{"compound": "ferroelectric LN", "system": "Mo_i defect", "method": "DD-RSH-CAM", "remark": "the guest may have taken a host atom's site", "distance from the Mo atom to its nearest neighbour, O (charge +2) [Å]": 2.08}
{"compound": "ordered Mg0.5Zn0.5O", "space_group": "Pmc2_1", "system": "Mo_i defect, atomically ordered alloy", "method": "DFT-HSE06", "remark": "this charge state isn't settled", "distance from the Mo atom to its nearest neighbour, O (charge +5) [Å]": 1.73, "distance from the Mo atom to its nearest neighbour, O (charge +3) [Å]": 2.05, "distance from the Mo atom to its nearest neighbour, O (charge +2) [Å]": 1.91}